DFT results

Compound, Space group, System, Theory, Remark, Transition-state energy for splitting CO2 in RPBE [eV], Energy of CO2's fragments side by side in RPBE [eV]
trigonal ZnAl2, P-3m1, (0001) facet, RPBE, "on the Al side of (0001), next to Al", 0.64, -0.96